{"compound": "trigonal HfSSe", "space_group": "P3̄m1, No. 164", "method": "LDA", "remark": "doubtful: the gap is so narrow that the bands may be crossed or inverted", "theoretical band gap [eV]": 0.1}
{"compound": "CuPt-ordered InGaP2", "space_group": "R3m", "system": "-0.75% biaxial strain in the (0001) plane", "method": "PBEsol", "conduction-band effective mass [mₑ]": 0.06, "experiment": "InGaP2 (partially ordered, R3m): electron mass = 0.08 m_e (film, from linear shift of interface free-electron to acceptor line in GaAs/InGaP2 heterostructure, magneto-photoluminescence)"}
{"compound": "cubic Hf₂LaNaO₆", "space_group": "Fm3̄m, No. 225", "method": "PBE", "formation energy per atom [eV per atom]": -3.2}
{"compound": "monoclinic Ge₃Ir₂Ni₂Si", "space_group": "Pm, No. 6", "system": "at 4 GPa", "method": "PBE", "remark": "doubtful: the k-mesh, or the interpolation on it, may be too coarse", "mean density of states in a window of roughly ±0.2 eV centred on EF [states/eV per atom]": 0.372}